| Crystal | System | Theory | Remark | High-temperature end of the ALD window for a scan from 50 to 400 °C [°C] |
|---|---|---|---|---|
| thermal ALD of Ru on Ru(10-11) from Ru(EtCp)(dmpd), then N2H4 | doses: 10 Pa for 2 s then 100 Pa for 10 s, with 5 s purges, dmpd: 2,4-dimethylpentadienyl | a mean-field microkinetic model on rev-vdW-DF2 (worse than guessing on published processes) | this model missed its lab check; the model has no sink for the precursor's carbon, so any that stays limits growth; no sign that the precursor is stable; rests on which adsorbates are assumed to crowd each other; the precursor may go on decomposing, so the real window may end far lower; the film may be impure | 400 |
| thermal Ir ALD (CpIr(COD) + N2H4) on Ir(100) | doses: 10 Pa for 2 s then 100 Pa for 10 s, with 5 s purges, cod: 1,5-cyclooctadiene | a mean-field microkinetic model on rev-vdW-DF2 (worse than guessing on published processes) | this model missed its lab check; the model has no sink for the precursor's carbon, so any that stays limits growth; no sign that the precursor is stable; rests on which adsorbates are assumed to crowd each other; the precursor may go on decomposing, so the real window may end far lower; the film may be impure | 400 |
| AB-type thermal ALD of Rh on the Rh(100) surface (A = Rh(hfac)(CO)2, B = H2O) | doses: 10 Pa for 2 s then 100 Pa for 10 s, with 5 s purges, hfac: hexafluoroacetylacetonate | a mean-field microkinetic model on r2SCAN+rVV10//rev-vdW-DF2 (worse than guessing on published processes) | this model missed its lab check; the model has no sink for the precursor's carbon, so any that stays limits growth; no sign that the precursor is stable; saturation is unsure, as dense layers rebuild the surface | 400 |